According to PBEsol + dilute-defect thermodynamics, CuAl in #12 (Cu-rich by 0.2 at.%, β = 125°) (remark: the same calculation in r2SCAN missed its lab check on diffusion in compounds; a lower path may exist) has an effective activation energy for diffusion along c via the Al antisite-vacancy pair at 300 °C (formation + migration) of 2.84 eV and an effective activation energy for diffusion along c via the Cu antisite-vacancy pair at 300 °C (formation + migration) of 2.31 eV.